* 4H-SiC(0001) contacted by nickel monosilicide: r²SCAN with HSE06 band edges (remark: this method failed its lab check) n-type SBH 1.35 eV, p-type SBH 1.79 eV
* germanium(001) contacted by PdSn: r²SCAN with HSE06 band edges (remark: this method failed its lab check) n-type SBH 0.60 eV, p-type SBH 0.05 eV
* P-3m1 Ti2O(0001) on P-3m1 HfS2(0001): r²SCAN+rVV10 with HSE06 band edges (remark: this method failed a lab check: a barrier's change between two metals on one substrate) n-type SBH 0.20 eV, p-type SBH 1.64 eV
* indium(101) on a lanthanum gallate (120) substrate: r²SCAN+rVV10 with HSE06 band edges n-type SBH 2.03 eV
* InGaP2(001) contacted by nickel antimonide: r²SCAN with HSE06 band edges (remark: this method failed a lab check: a barrier's change between two contacts on one III–V crystal; this method failed a lab check: a barrier's change between two nitrides or other such compounds on Si or Ge) n-type SBH 0.84 eV, p-type SBH 0.89 eV
* LaPd5 on Cd2SeTe(001): r²SCAN with HSE06 band edges (remark: this method failed its lab check) n-type SBH -0.22 eV, p-type SBH 1.32 eV
* tetragonal Nb5Ge3(110)/orthorhombic strontium hydride (100): r²SCAN+rVV10 with HSE06 band edges (remark: this method failed a lab check: a barrier's change between two metals on one substrate) n-type SBH 0.97 eV, p-type SBH 3.24 eV
* gallium(010) on a Si-terminated lanthanum oxyorthosilicate (010) substrate: r²SCAN+rVV10 with HSE06 band edges n-type SBH 2.14 eV
* Fm-3m Ni(110) on I-43d Sc4C3(110): r²SCAN+rVV10 with HSE06 band edges (remark: this method failed a lab check: a barrier's change between two metals on one substrate) n-type SBH 0.74 eV, p-type SBH 0.23 eV
* a-Zr0.7Ti0.3O2/gallium phosphide interface: r²SCAN with hybrid band edges (remark: a learned potential made the glass; this method failed its lab check) conduction band offset of Zr0.7Ti0.3O2 with respect to GaP 0.54 eV, valence band offset of GaP with respect to Zr0.7Ti0.3O2 2.20 eV
* cadmium selenide (0001) contacted by nickel germanide: r²SCAN with HSE06 band edges (remark: this method failed a lab check: a barrier's change between two contacts on one III–V crystal; this method failed a lab check: a barrier's change between two nitrides or other such compounds on Si or Ge) n-type SBH -0.01 eV, p-type SBH 1.43 eV
* hexagonal niobium gallium carbide (0001)/trigonal silica(10-10): r²SCAN+rVV10 with HSE06 band edges (remark: this method failed a lab check: a barrier's change between two metals on one substrate) n-type SBH 2.71 eV, p-type SBH 5.15 eV
* rhodium(001) on a tantalum(V) nitride (011) substrate: r²SCAN+rVV10 with HSE06 band edges n-type SBH 0.54 eV
* tetragonal SrNb4O6(001)/monoclinic titanium trisulfide (001): r²SCAN+rVV10 with HSE06 band edges (remark: this method failed a lab check: a barrier's change between two metals on one substrate) n-type SBH 0.23 eV, p-type SBH 0.86 eV
* silicon(001) contacted by C49-TiSi2, with interfacial C: r²SCAN with HSE06 band edges (remark: this method failed its lab check) n-type SBH 0.54 eV, p-type SBH 0.58 eV
* a-Si2Y2O7/gallium nitride interface: r²SCAN with hybrid band edges (remark: a learned potential made the glass; this method failed a lab check: barrier for electrons) conduction band offset of Si2Y2O7 with respect to GaN 2.615 eV
* cadmium(0001) on a scandium disilicate (111) substrate: r²SCAN+rVV10 with HSE06 band edges n-type SBH 1.78 eV
* Pm-3m ScAl3(111) on C2/c Ta2O5(100): r²SCAN+rVV10 with HSE06 band edges (remark: this method failed a lab check: a barrier's change between two metals on one substrate) n-type SBH 0.35 eV, p-type SBH 4.34 eV
* diamond(110) contacted by dinickel boride: r²SCAN with HSE06 band edges (remark: this method failed its lab check) n-type SBH 4.36 eV, p-type SBH 0.93 eV
* tetragonal yttrium disilicide (103)/cubic boron phosphide (110): r²SCAN+rVV10 with HSE06 band edges (remark: this method failed a lab check: a barrier's change between two metals on one substrate) n-type SBH 1.41 eV, p-type SBH 0.54 eV
* 6H-SiC(000-1) contacted by Pt3Te4: r²SCAN with HSE06 band edges (remark: this method failed its lab check) n-type SBH 1.31 eV, p-type SBH 1.60 eV
* gallium arsenide (001) contacted by Hf5Sn3: r²SCAN with HSE06 band edges (remark: this method failed its lab check) n-type SBH 0.65 eV, p-type SBH 0.57 eV
* a-Sc0.6Ca0.4O1.3/4H-SiC interface: r²SCAN with hybrid band edges (remark: a learned potential made the glass; this method failed a lab check: barrier for electrons) conduction band offset of Sc0.6Ca0.4O1.3 with respect to 4H-SiC 0.419 eV
* hexagonal ruthenium(10-10)/tetragonal InGaSb2(100) [zincblende (110)]: r²SCAN+rVV10 with HSE06 band edges (remark: this method failed a lab check: a barrier's change between two metals on one substrate) n-type SBH -0.20 eV, p-type SBH 0.32 eV